DFT results

| Compound | Space group | Case | Method | Remark | Formation energy per atom [eV atom⁻¹] | lab value |
|---|---|---|---|---|---|---|
| ordered AgZnAl0.5Ga0.5Te3 | P1, No. 1 | - | r2SCAN meta-GGA | - | -0.43 | - |
| ScV2B6 | P6/mmm | P6/mmm order with 42% unlike pairs | AM05 | - | -0.85 | - |
| CoNi5Si6 | Pmm2 | - | GGA-PBEsol | - | -0.56 | - |
| Re3Pt12Co | P4/mmm | - | GGA-PBEsol | - | 0.05 | - |
| MnCu5As | P4/mmm, No. 123 | - | GGA-PBEsol | - | 0.16 | - |
| TiRuIr2Si5 | P3m1 | - | WC | doubtful: it includes the strain energy of another functional's geometry | -0.56 | - |
| CuAuNiSn2 | P3m1, No. 156 | - | DFT-LDA | doubtful: it includes the strain energy of another functional's geometry | -0.12 | - |
| C2H4Sb4 | P21/c, No. 14 | - | r2SCAN+D3(BJ) | - | 0.70 | - |
| Ba2Ca2Sb2Se | I4/mmm, No. 139 | - | DFT-LDA | doubtful: it includes the strain energy of another functional's geometry | -1.29 | - |
| HfNbMo2S8 | P-6m2, No. 187 | - | r2SCAN+D3(BJ) | - | -1.20 | - |
| Nb2CrRu | Fm-3m, No. 225 | - | GGA-PBEsol | - | -0.15 | - |
| Ni3Cu | Pmmn, No. 59 | - | MS-B86bl | doubtful: it includes the strain energy of another functional's geometry | 0.06 | - |
| Ta4SnC2Se | P-6m2 | - | rMS-RPBEl | - | -0.44 | - |
| lead dioxide (PbO2) | I41/amd, No. 141 | - | r2SCAN+rVV10 | - | -0.94 | PbO2 (tetragonal, P42/mnm): formation enthalpy -277 kJ/mol |
| Ca4Au2S | P21/m, No. 11 | - | HSE06 hybrid DFT | doubtful: it includes the strain energy of another functional's geometry | -0.84 | - |
| MgSbSe3 | R-3, No. 148 | - | DFT-LDA | - | -0.48 | - |